First-principles data

BEEF-vdW gives a (001)-cut slab of CuAg₄ (about 11 Å thick ({103} on the underlying tetragonal axes), with Au for the outermost Ag) a workfunction of 5.03 eV.